Computed values

With PBEsol, we obtain for Ag3AsSe3 [R3c] (+1.5% biaxial strain in the (0001) plane) a hole effective mass (harmonic mean over directions) of 0.343 m0, an energy relative to the unstrained structure of 1.718 meV per atom and an average in-plane normal stress (+ tensile, − compressive) of 0.909 GPa.
Calculations on HfO₈SiZr₂ [C222] with r2SCAN (remark: doubtful) yield a hole effective mass (harmonic mean over directions) of 3.220 m0.
With PBEsol, we obtain for LaNbO₆Pb₂ [Pmm2] (remark: doubtful) a hole effective mass (harmonic mean over directions) of 0.977 m0.
With PBE, we obtain for In3Ga2AlN6 [Cm] (+1% uniaxial strain along [001], other dimensions held) a hole effective mass (harmonic mean over directions) of 0.266 m0.